Simulation summary

G0W0 from r²SCAN + r²SCAN relaxation energies run on HfSiO4 (I41/amd), interstitial Au (remark: a lower state may be missing; spin-orbit coupling matters here, and is left out; less sure for a partly filled d or f shell; the carriers may be the host's own; the host's gap may be too narrow; not converged with the cell's size; not checked against measurements) finished: E(2+/+) - E_VBM = 1.85 eV, E(+/-) - E_VBM = 4.79 eV
ωB97X-D3(BJ) run on gas-phase reaction Hf(CH3O)3Cp + SiH(OSiH3)3 → HfH(CH3O)2Cp + Si(OCH3)(OSiH3)3, second reactant: a molecular model of a hydride; surface modeled: silica finished: entropy change at 298 K and 1 bar from the separated reactants to the singlet activated complex of step 1 of 2 = -198.6 J/(mol K), ZPE(TS) − ΣZPE(separated reactants) for step 1 of 2 on the singlet path = 3.6 kJ/mol
r²SCAN+rVV10 run on clean InAs(001)-(2×4)β2, reaction H2S(g) → SH* + H* (dissociative adsorption; SH goes to the In atom and H to the As atom) at a threefold atom at the trench's edge and the dimer atom that it bears (bare In and bare As), A = 2.96 nm² per surface cell (remark: this method missed its lab check on barriers) finished: activation barrier relative to the adsorbed state = 0.67 eV, apparent activation energy (TS relative to the separated reactants) = 0.01 eV, reverse activation barrier Ea(rev) = 0.92 eV
r²SCAN+rVV10 run on silicon (100) surface in the 2×1 reconstruction with one hydrogen atom bonded to each dimer atom, C atom (in C8H18N2Ni; bonded to 2 N and C) of the adsorbed product of the step Si-H* + Ni(iPr-amd)2 → Si-Ni(iPr-amd)* + HiPr-amd (iPr-amd = N,N'-diisopropylacetamidinato), coverage = 0.85/nm2 (remark: the product may have lower forms) finished: carbon–nitrogen bond length = 1.33 Å, C–C bond length = 1.50 Å, height h above the top non-H atom of the adsorbate-free slab = 4.1 Å
G0W0@ωB97X-D3(BJ)//ωB97X-D3(BJ) run on gaseous SiMe3(NHSiMe3), name: hexamethyldisilazane (HMDS) finished: ionisation energy of occupied level 1, counted from the highest, degenerate levels grouped = 9.1 eV, ionisation energy of occupied level 2, counted from the highest, degenerate levels grouped = 10.8 eV, ionisation energy of occupied level 3, counted from the highest, degenerate levels grouped = 11.5 eV, ionisation energy of occupied level 4, counted from the highest, degenerate levels grouped = 11.9 eV, ionisation energy of occupied level 5, counted from the highest, degenerate levels grouped = 13.5 eV, ionisation energy of occupied level 6, counted from the highest, degenerate levels grouped = 13.8 eV
r²SCAN on HSE06 geometries run on 4H-SiC, O-on-C substitution next to a Sc-on-Si substitution, 4H polytype, charge 0, spin 1/2, on the hexagonal site of C and the quasi-cubic site of Si, about C1 symmetry, nucleus: C with 4 Si at 1.86 to 1.89 Å, 1.86 Å from the atom with the most spin, the lower in isotropic coupling's size of 2 such finished: ∫(ρ↑ − ρ↓) dV over the atom's Voronoi cell = 0.056 electrons
harmonic transition-state theory on RPBE//rev-vdW-DF2 run on step H2O* + F* → HF* + OH* on Ir(211) with a preadsorbed F coverage of 12.8 nm⁻², in-plane cell area 1.09 nm² (remark: the layer rearranges into a higher form than its reference, and a lower one may exist; an adsorbed state may be short-lived) finished: log10(k_rev/s⁻¹) at 300 °C, per site at unit coverages = 13.1
spin-polarized r²SCAN+rVV10 on geometries relaxed without spin run on wurtzite-phase Al0.67Sc0.33N(0001) layer between two platinum (111) contacts held at the same potential, 8 cation planes thick, ordered alloy with zigzag chains of the rarer cation, fcc Pt strained to fit the film, abrupt single-domain model, polarized from bottom to top, with one N moved from the film's outermost layer into the electrode at the bottom interface, one per 55 Å², neutral cell (remark: not checked against measurements; an electrode reconstructed) finished: energy cost of moving the N atom from the film into the electrode = 2.00 eV
r²SCAN on HSE06 geometries run on h-BN, Be-on-B substitution next to a Si-on-B substitution, at the measured lattice, charge -1, spin 1/2, about C1 symmetry, nucleus: N with 3 B at 1.44 to 1.45 Å, 3.17 Å from the atom with the most spin (remark: this charge is never the stable one) finished: ¹⁴N NQCC = -0.16 MHz, ∫(ρ↑ − ρ↓) dV over the atom's Voronoi cell = 0.065 electrons
binary-encounter-Bethe (BEB) theory on G0W0 levels//ωB97X-D3(BJ) run on gaseous Ir(MeCp)(C2H4), name: (ethylene)(methylcyclopentadienyl)iridium (remark: not checked against measurements) finished: maximum total electron-impact ionization cross section = 29.7 Å², electron energy at the peak of the ionisation cross section = 68 eV
rev-vdW-DF2//r²SCAN+rVV10 run on NF3 adsorbed on amorphous HfO2 (F: 6.7 nm⁻²), coverage 0.84 per nm², reacted: split into NO (with O from the surface, unbound) and 3 × F (on Hf), 3 F-N bonds opened (remark: not checked against measurements; one small patch, and a learned potential made the glass; the surface is metastable, as it has a lower form; other products may be lower) finished: reactive adsorption energy E_ads vs. gas-phase adsorbate (more negative = stronger binding) = -4.74 eV
PBEsol run on TiN(111) with a full layer of O where the next N would be and H on 1/3 of those O, band of the symmetric Ti-O stretch of OH bonded to three Ti (mixed with the symmetric Ti-O stretch of O bonded to three Ti; the lower in wavenumber of 2 such; one mode per cell), in-plane cell area of 0.9 nm² (remark: such values missed their lab check in r2SCAN+rVV10; an idealized termination) finished: band position (harmonic approximation) = 446 cm⁻¹
r²SCAN ΔSCF on r²SCAN+rVV10 geometries run on clean In0.5Ga0.5As(110), surface Ga atom (bonded to 3 As, and to O of the adsorbate; 2.6 Å below the adsorbate-free surface's top heavy atom) beside intact adsorbed O2, coverage = 0.69/nm2 (remark: its lab check passed, but had no case like this; the alloy is an ordered stand-in; its calibration, in a metal, may not carry over; a bond of the surface opens) finished: Ga 2p3/2 binding energy (referenced to the vacuum level of the adsorbate-free surface, calibrated to one measured line) = 1121.91 eV
r²SCAN+rVV10 run on adsorbate-free θ-phase TaN(0001) ending in Ta, etch step CF4(g) → CF3 (on 3 Ta) + F (on 3 Ta) (CF4 breaking its C-F bond), surface area of 0.89 nm² per cell (remark: not checked against measurements; a structure isn't fully relaxed; the surface is metastable, as it has a lower form) finished: barrier height for the reverse reaction = 4.06 eV
ωB97X-D3(BJ) run on gaseous BMe2(Me-amd)⁻, doublet, anion of: (N,N'-dimethylacetamidinato)dimethylborane (remark: the ion is at best metastable) finished: E_ZPE = 5.625 eV
r²SCAN+rVV10 run on otherwise clean AlN(11-20), reaction NH3(g) + Cl* → NH2* + HCl(g) (exchange with a surface group; the molecule's H atom bonds to the surface group's Cl atom, and the rest of the molecule stays on the surface) at a surface Al atom, with H bonded to a neighboring N, cell area 1.07 nm² (remark: its k-points omit Γ, so the gap may be too wide) finished: slab HOMO energy vs. vacuum before reaction = -6.22 eV, lowest unoccupied energy level of the starting slab with respect to vacuum = -2.64 eV, highest occupied level of the slab relative to the vacuum level after the reaction and removal of any gaseous product = -5.50 eV, energy of the slab's lowest unoccupied state relative to the vacuum level after reaction and removal of any gas-phase product = -2.07 eV
rev-vdW-DF2 run on adsorbed SiH2Cl on Si-terminated Mo3Si(110) carrying 7.4 pre-adsorbed Br per nm², in-plane cell area 1.35 nm² (remark: this method missed its lab check on clean surfaces) finished: formation energy referenced to gas-phase SiH4, HCl and H2 = -0.45 eV, adsorption energy difference from the bare surface (positive if weaker) = 1.53 eV
r2SCAN run on amorphous indium zinc oxide with an atomic In:Zn ratio of 1:2, O atom (bonded to 2 In and 2 Zn; 3.02 Å from the defect) at an O vacancy (charge +2; the missing O was bonded to 3 In and 1 Zn; nearest metals In at 2.2 Å, Zn at 2.2 Å, In at 2.5 Å, In at 2.5 Å and Zn at 3.2 Å) (remark: not checked against measurements; a learned potential made the glass; includes a lasting rearrangement of the glass; without the cell's charged background, about 0.2 eV higher per unit of positive charge; with the core hole its sign may differ) finished: initial-state O 1s core-level binding energy shift relative to the O average in the defect-free film = -0.30 eV, initial-state ΔBE(O 1s) vs. the same atom without the defect = 0.27 eV
HSE06 run on monoclinic ZrO2 (P21/c), Ru on Zr's site, charge -3, spin 1/2, about C1 symmetry, nucleus: O with 2 Zr at 1.92 to 2.00 Å, 2.89 Å from the atom with the most spin (remark: this charge is never the stable one) finished: ¹⁷O principal hyperfine coupling constant (smallest in magnitude) = -1.27 MHz, principal component of A(¹⁷O) with the second-largest magnitude = -1.43 MHz, ¹⁷O HFC principal value Aii (greatest in magnitude) = -3.25 MHz, core correction A1c to the ¹⁷O Fermi-contact hyperfine coupling = 0.17 MHz
HSE06-D3(BJ)//r²SCAN+rVV10 run on Ge(111), with one H on each top Ge atom, etch step (*Ge)GeF3 + F(g) → *Ge• + GeF4(g) (F• breaking the last Ge-Ge back bond), 1.25 nm² cell (remark: not checked against measurements) finished: overall reaction energy at the most favorable site found, separated reactants to separated products = -2.11 eV
ωB97M-V/SMD//B3LYP-D4 run on Si-H bond oxidation by HO2⁻ in water (Si cluster model SiH(SiH3)(OH)-H), 3 additional explicit water molecules, 1 M etchant, stepwise oxidation (remark: this method missed its lab check; the change with temperature is unreliable; probably too high, as this functional overestimates saddles with a long O-O bond) finished: Gibbs free energy barrier at 80 °C (largest rise from the reactants or any preceding minimum) = 62.6 kJ/mol, per-bond log10 TST rate (rate in s⁻¹) for 1 M etchant at T = 80 °C = 3.6
HSE06 ΔSCF run on orthorhombic Hf0.5Zr0.5O2(100)/amorphous Al2O3 stack, O atom (bonded to 2 Al at 1.85 to 1.94 Å, 1 Hf at 2.29 Å and 1 Zr at 2.34 Å; 2.4 Å from the defect's centre; 0.3 Å into the amorphous Al2O3 from the interface) at an O vacancy (charge 0; at the interface) in a stack (remark: atoms' shifts narrowly missed their lab check; one small model of the interface; the alloy is an ordered stand-in) finished: O 1s core-level shift (CLS) referenced to the same atom in the defect-free cell = -0.01 eV
r2SCAN run on zinc-blende InP (F-43m), O on P's site next to Si on In's site, charge 0 finished: q_Bader(In) for one atom 2.6 Å from the defect center = 1.00 e, ⟨q_Bader⟩ over 2 In atoms at 2.9 Å from the defect centre = 0.66 e, ⟨q_Bader⟩ over 3 P atoms at 3.1 Å from the defect centre = -1.05 e, ⟨q_Bader⟩ over 4 P atoms at 4.1 Å from the defect centre = -0.81 e, ⟨q_Bader⟩ over 2 In atoms at 4.2 Å from the defect centre = 0.82 e, q_Bader(In) for one atom 4.3 Å from the defect center = 0.82 e
harmonic transition-state theory on r²SCAN+rVV10//rev-vdW-DF2 run on SiHSiH(ads) → 2 SiH(ads) on Rh(100) (remark: the same calculation in rev-vdW-DF2 missed its lab check on barriers) finished: log10(k_rev/s⁻¹) at 300 °C, per site at unit coverages = 1.6